We ran DFT-PBEsol on a periodic (111) heterostructure of alternating SrTiO3 and CaZrO3 perovskite layers (2 and 2 cation planes in turn, stress-free, space group R3, pseudocubic axes a ≤ b ≤ c, single domain at 0 K and fixed strain) (remark: the same calculation in r2SCAN+rVV10 missed its lab check; the cell is polar, so this may be a frozen ferroelectric's response; omits the quantum motion that keeps real SrTiO3 non-polar) and found that its orientationally averaged static dielectric constant is 39.5, its out-of-plane εs is 37.6, its static relative permittivity along the a axis is 39.3, its εb(0) is 39.5 and its total (ionic + electronic) dielectric constant in the c direction is 39.6.
We ran r2SCAN+rVV10 on HfO2 (polar orthorhombic, Pca2_1) co-doped with Gd on 6.25% and Ce on 3.12% of cation sites, with charge-compensating vacancies on 1.56% of the O sublattice (stress-free, one quasi-random Hf29Gd2CeO63 cell) and found that its mean static dielectric constant at fixed strain is 21.9, its static dielectric constant along the long a axis at fixed strain is 19.4, its strain-clamped static dielectric constant εbb is 23.1 and its static relative permittivity εr along the polar c-axis at constant strain is 23.1.
We ran hybrid DFT (HSE06) on Sc-doped monoclinic Hf0.5Zr0.5O2 (P21/c) with Sc on 12.5% of cation sites and charge-compensating vacancies on 3.12% of O sites (stress-free, one quasi-random Hf14Zr14Sc4O62 cell) and found that its mean static dielectric constant at fixed strain is 17.6, its smallest principal component of the clamped static dielectric tensor is 15.3, its intermediate principal clamped static permittivity ε^S is 18.3 and its highest principal static k value at fixed strain is 19.1.
We ran hybrid DFT (HSE06) on Sb-doped monoclinic Hf0.5Zr0.5O2 (P21/c) with Sb on 18.8% of cation sites and charge-compensating vacancies on 4.69% of O sites (stress-free, one quasi-random Hf13Zr13Sb6O61 cell) and found that its mean static dielectric constant at fixed strain is 21.6, its smallest principal component of the clamped static dielectric tensor is 18.4, its intermediate principal clamped static permittivity ε^S is 21.5 and its highest principal static k value at fixed strain is 25.1.
We ran DFT-PBEsol on monoclinic (P21/c) HfO2 with Eu on 12.5% of the cation sites and compensating vacancies on 3.12% of the O sites (stress-free, one quasi-random Hf28Eu4O62 cell) and found that its mean static dielectric constant at fixed strain is 18.4, its smallest principal component of the clamped static dielectric tensor is 15.8, its intermediate principal clamped static permittivity ε^S is 18.8 and its highest principal static k value at fixed strain is 20.5.
When polar orthorhombic (Pca21) ZrO2 with La on 3.12% of the cation sites and Cl on 1.56% of the anion sites (stress-free, one quasi-random Zr31LaO63Cl cell) is calculated with hybrid DFT (HSE06), the mean static dielectric constant at fixed strain is 25.6, the static dielectric constant along the long a axis at fixed strain is 21.6, the strain-clamped static dielectric constant εbb is 27.8 and the static relative permittivity εr along the polar c-axis at constant strain is 27.3.
When polar orthorhombic (Pca21) Hf0.5Zr0.5O2 with Ti on 6.25% of the cation sites ((001) film at -3% biaxial strain, one quasi-random Hf15Zr15Ti2O64 cell) is calculated with r2SCAN+rVV10 (remark: not checked against measurements), the mean static dielectric constant at fixed strain is 22.2, the static dielectric constant normal to the film at fixed strain is 24.2, the average high-frequency dielectric constant ε∞ is 5.05, the static dielectric constant along the long a axis at fixed strain is 19.5, the strain-clamped static dielectric constant εbb is 23.0 and the static relative permittivity εr along the polar c-axis at constant strain is 24.2.
We ran DFT (LDA) on tetragonal (P42/nmc) ZrO2 with Bi on 18.8% of the cation sites and compensating vacancies on 4.69% of the O sites (stress-free, one quasi-random Zr26Bi6O61 cell) (remark: the same calculation in r2SCAN+rVV10 missed its lab check; the cell is held, and may deform if free) and found that its mean static dielectric constant at fixed strain is 43.0, its smallest principal component of the clamped static dielectric tensor is 38.0, its intermediate principal clamped static permittivity ε^S is 43.8 and its highest principal static k value at fixed strain is 47.3.
When polar orthorhombic (Pca21) Hf0.5Zr0.5O2 with Ce on 6.25% of the cation sites ((111) film at +1% biaxial strain, one quasi-random Hf15Zr15Ce2O64 cell) is calculated with DFT (r2SCAN) (remark: not checked against measurements), the mean static dielectric constant at fixed strain is 26.1, the static dielectric constant normal to the film at fixed strain is 25.5, the average high-frequency dielectric constant ε∞ is 5.01, the static dielectric constant along the long a axis at fixed strain is 22.1, the strain-clamped static dielectric constant εbb is 28.4 and the static relative permittivity εr along the polar c-axis at constant strain is 27.8.
We ran DFT (r2SCAN) on Si-doped monoclinic HfO2 (P21/c) with 6.25% of cation sites substituted (clamped to the polar phase's (111) plane at -3% biaxial strain, in its own lowest orientation, one quasi-random Hf30Si2O64 cell) (remark: not checked against measurements; the monoclinic phase is strongly distorted) and found that its mean static dielectric constant at fixed strain is 19.8, its static permittivity normal to the film at fixed strain, with its long axis at about 55° to the film's normal, its twofold axis at about 55° to the film's normal and the normal within its acute angle is 18.7, its average high-frequency dielectric constant ε∞ is 4.48, its smallest principal component of the clamped static dielectric tensor is 14.7, its intermediate principal clamped static permittivity ε^S is 19.6 and its highest principal static k value at fixed strain is 25.2.
When rutile TiO2 with 1 B_Ti and 1 H_i per 8-f.u. cell (lowest arrangement found, stress-free, space group P1, the ideal rutile cell's axes a ≤ b, single domain at 0 K and fixed strain) is calculated with r2SCAN+rVV10 with PBEsol's Born charges and ε∞ (remark: this method missed its lab check; the cell is polar, so this may be a frozen ferroelectric's response; undoped rutile TiO2 comes out much too soft), the orientationally averaged static dielectric constant is 77.7, the static relative permittivity along the a axis is 75.6, the εb(0) is 86.2 and the total (ionic + electronic) dielectric constant in the c direction is 71.3.
When Sr-doped, O-deficient tetragonal ZrO2 (P42/nmc) with Sr on 3.12% of cation sites and compensating vacancies on 1.56% of O sites (clamped to the polar phase's (001) plane at -3% biaxial strain, in its own lowest orientation, one quasi-random Zr31SrO63 cell) is calculated with DFT (r2SCAN) (remark: the same calculation in r2SCAN+rVV10 missed its lab check), the mean static dielectric constant at fixed strain is 45.7, the out-of-plane static dielectric constant at fixed strain, with the fourfold axis along the film normal is 20.1, the smallest principal component of the clamped static dielectric tensor is 20.0, the intermediate principal clamped static permittivity ε^S is 51.8 and the highest principal static k value at fixed strain is 65.5.
When ZrO2 in the tetragonal P42/nmc phase with 6.25% scandium and 6.25% vanadium substitution on the cation sublattice (stress-free, one quasi-random Zr28Sc2V2O64 cell) is calculated with DFT (LDA) (remark: the same calculation in r2SCAN+rVV10 missed its lab check; the cell is held, and may deform if free), the mean static dielectric constant at fixed strain is 38.0, the smallest principal component of the clamped static dielectric tensor is 24.1, the intermediate principal clamped static permittivity ε^S is 42.6 and the highest principal static k value at fixed strain is 47.5.
When 75 cat% Zr-doped t-HfO2 (P42/nmc) with dopants filling, one after another, neighboring cation layers normal to the polar-phase a axis (stress-free, Zr24Hf8O64 cell) is calculated with hybrid DFT (HSE06) (remark: the same calculation in r2SCAN+rVV10 missed its lab check; functionals disagree widely), the mean static dielectric constant at fixed strain is 59.3, the smallest principal component of the clamped static dielectric tensor is 18.0, the intermediate principal clamped static permittivity ε^S is 80.0 and the highest principal static k value at fixed strain is 80.0.
We ran DFT (LDA) on Pca2_1 HfO2:Sc with 6.25% Sc on the cation sublattice and 1.56% compensating plus 3.12% uncompensated V_O on the O sublattice (stress-free, one quasi-random Hf30Sc2O61 cell) (remark: not checked against measurements) and found that its mean static dielectric constant at fixed strain is 21.5, its average high-frequency dielectric constant ε∞ is 5.61, its static dielectric constant along the long a axis at fixed strain is 19.2, its strain-clamped static dielectric constant εbb is 23.0 and its static relative permittivity εr along the polar c-axis at constant strain is 22.2.
We ran r2SCAN+rVV10 on Sc-doped, O-deficient tetragonal ZrO2 (P42/nmc) with Sc on 6.25% of cation sites and compensating vacancies on 1.56% of O sites (clamped to the polar phase's (111) plane at -2% biaxial strain, in its own lowest orientation, one quasi-random Zr30Sc2O63 cell) (remark: this method missed its lab check) and found that its mean static dielectric constant at fixed strain is 46.7, its clamped out-of-plane static dielectric constant, with the fourfold axis tilted about 55° from the normal is 65.1, its smallest principal component of the clamped static dielectric tensor is 19.3, its intermediate principal clamped static permittivity ε^S is 36.1 and its highest principal static k value at fixed strain is 84.6.
We ran r2SCAN+rVV10 on HfO2 in the P21/c phase with Zr/(total cations) = 50% and the dopants filling adjacent cation sheets one at a time perpendicular to the polar cell's a axis (stress-free, Hf16Zr16O64 cell) and found that its mean static dielectric constant at fixed strain is 18.5, its smallest principal component of the clamped static dielectric tensor is 15.1, its intermediate principal clamped static permittivity ε^S is 19.4 and its highest principal static k value at fixed strain is 21.1.
When Y-doped monoclinic HfO2 (P21/c) with Y on 6.25% of cation sites and charge-compensating vacancies on 1.56% of O sites (clamped to the polar phase's (001) plane at 0% biaxial strain, in its own lowest orientation, one quasi-random Hf30Y2O63 cell) is calculated with DFT (LDA) (remark: not checked against measurements), the mean static dielectric constant at fixed strain is 17.2, the static ε^S33 in the film frame, long axis along the normal and twofold axis in the plane is 14.6, the average high-frequency dielectric constant ε∞ is 4.94, the smallest principal component of the clamped static dielectric tensor is 14.3, the intermediate principal clamped static permittivity ε^S is 18.3 and the highest principal static k value at fixed strain is 19.1.
We ran DFT (LDA) on Fe-doped, O-deficient tetragonal ZrO2 (P42/nmc) with Fe on 18.8% of cation sites and compensating vacancies on 4.69% of O sites (stress-free, one quasi-random Zr26Fe6O61 cell) (remark: the same calculation in r2SCAN+rVV10 missed its lab check; the gap is narrow, which makes responses unsure) and found that its mean static dielectric constant at fixed strain is 36.1, its smallest principal component of the clamped static dielectric tensor is 24.7, its intermediate principal clamped static permittivity ε^S is 38.2 and its highest principal static k value at fixed strain is 45.5.
We ran r2SCAN+rVV10 on HfO2 in the tetragonal P42/nmc phase with 3.12% aluminum and 3.12% vanadium substitution on the cation sublattice (stress-free, one quasi-random Hf30AlVO64 cell) (remark: this method missed its lab check; the tetragonal cell is distorted, and is tetragonal only on average) and found that its mean static dielectric constant at fixed strain is 43.5, its smallest principal component of the clamped static dielectric tensor is 19.5, its intermediate principal clamped static permittivity ε^S is 49.7 and its highest principal static k value at fixed strain is 61.2.
When Mg-doped, O-deficient tetragonal Hf0.5Zr0.5O2 (P42/nmc) with Mg on 3.12% of cation sites and compensating vacancies on 1.56% of O sites (clamped to the polar phase's (111) plane at 0% biaxial strain, in its own lowest orientation, one quasi-random Zr16Hf15MgO63 cell) is calculated with DFT (r2SCAN) (remark: the same calculation in r2SCAN+rVV10 missed its lab check), the mean static dielectric constant at fixed strain is 66.4, the clamped out-of-plane static dielectric constant, with the fourfold axis tilted about 55° from the normal is 77.2, the smallest principal component of the clamped static dielectric tensor is 19.1, the intermediate principal clamped static permittivity ε^S is 75.3 and the highest principal static k value at fixed strain is 104.8.
We ran r2SCAN+rVV10 on Ce-doped monoclinic HfO2 (P21/c) with 6.25% of cation sites substituted (clamped to the polar phase's (001) plane at +2% biaxial strain, in its own lowest orientation, one quasi-random Hf30Ce2O64 cell) (remark: not checked against measurements) and found that its mean static dielectric constant at fixed strain is 18.2, its static permittivity normal to the film at fixed strain, with its long axis in the film's plane and its twofold axis in the film's plane is 20.7, its average high-frequency dielectric constant ε∞ is 4.68, its smallest principal component of the clamped static dielectric tensor is 15.4, its intermediate principal clamped static permittivity ε^S is 18.4 and its highest principal static k value at fixed strain is 20.7.
We ran r2SCAN+rVV10 on monoclinic ZrO2, space group P21/c, with La on 6.25% and Ta on 6.25% of cation sites (stress-free, one quasi-random Zr28La2Ta2O64 cell) and found that its mean static dielectric constant at fixed strain is 21.3, its smallest principal component of the clamped static dielectric tensor is 17.0, its intermediate principal clamped static permittivity ε^S is 22.6 and its highest principal static k value at fixed strain is 24.2.
When Yb-doped monoclinic ZrO2 (P21/c) with Yb on 12.5% of cation sites and charge-compensating vacancies on 3.12% of O sites (stress-free, one quasi-random Zr28Yb4O62 cell) is calculated with r2SCAN+rVV10, the mean static dielectric constant at fixed strain is 18.7, the smallest principal component of the clamped static dielectric tensor is 15.9, the intermediate principal clamped static permittivity ε^S is 19.9 and the highest principal static k value at fixed strain is 20.4.